(100)-oriented NaBiSSe surface [Pmn21], 8.4-Å-thick slab by PBE+D3(BJ) => conduction band minimum below the vacuum level 3.89 eV